DFT results

crystal	space group	method	average of the 12 shortest interatomic distances from the Pd site [Å]
Pd5Ge	C2/m	DFT-r2SCAN	2.810